First-principles data

compound & symmetry & system & functional & surface energy [J/m2] \\
\hline
K$_{2}$NaTiOF$_{5}$ (100) surface & I4mm & 11.7 Å film & r2SCAN & 0.45 \\